We ran r2SCAN+rVV10 on the reaction P-O + HCl → P-Cl + H-O of one molecule with one P-O bond in B/P co-doped amorphous silica (3 B and 2 P per 14 Si, Si₂₈B₆P₄O₇₅ supercell) (at one 1.57 Å bond picked for a low transition state, with the attacked P bonded to 4 O, and the leaving O to 1 P and 1 Si at an angle of 151° to the bond) (remark: this method missed its lab check on reaction energies; the glass is a bond-switching model) and found that its ΔG of reaction at 25 °C, 1 bar per gas is 0.38 eV, its ΔG of reaction at 400 °C, 1 bar per gas is 0.96 eV and its ΔG of reaction at 900 °C, 1 bar per gas is 1.71 eV.
We ran r2SCAN+rVV10 on the reaction Sn-O + NH3 → Sn-NH2 + H-O of one molecule with one Sn-O bond in amorphous SnO2 (at one 2.01 Å bond picked for a low transition state, with the attacked Sn bonded to 6 O, and the leaving O to 3 Sn at angles of 132° and 138° to the bond) (remark: this method missed its lab check on reaction energies; a learned potential made the glass; other bonds change too; the search is unsure in glasses with a metal; the attacked bond doesn't fully break) and found that its ΔG of reaction at 25 °C, 1 bar per gas is 0.21 eV, its ΔG of reaction at 400 °C, 1 bar per gas is 0.89 eV and its ΔG of reaction at 900 °C, 1 bar per gas is 1.77 eV.
When the reaction W-O + HCl → W-Cl + H-O of one molecule with one W-O bond in amorphous WO3 (at one 1.93 Å bond picked as typical, with the attacked W bonded to 6 O, and the leaving O to 2 W at an angle of 109° to the bond) is calculated with r2SCAN+rVV10 (remark: this method missed its lab check on reaction energies; a learned potential made the glass; its cells are open ones, with large voids; the search is unsure in glasses with a metal; the attacked bond doesn't fully break), the ΔG of reaction at 25 °C, 1 bar per gas is 0.58 eV, the ΔG of reaction at 400 °C, 1 bar per gas is 1.15 eV and the ΔG of reaction at 900 °C, 1 bar per gas is 1.89 eV.
We ran r2SCAN+rVV10 on the reaction Zn-O + HBr → Zn-Br + H-O of one molecule with one Zn-O bond in vitreous InGaZnO₄ (at one 2.01 Å bond picked as typical, with the attacked Zn bonded to 4 O, and the leaving O to 2 Zn and 2 In at angles of 107°, 118° and 127° to the bond) (remark: this method missed its lab check on reaction energies; a learned potential made the glass; other bonds change too; the search is unsure in glasses with a metal; the molecule falls apart with no barrier) and found that its ΔG of reaction at 25 °C, 1 bar per gas is 1.62 eV, its ΔG of reaction at 400 °C, 1 bar per gas is 2.21 eV and its ΔG of reaction at 900 °C, 1 bar per gas is 2.98 eV.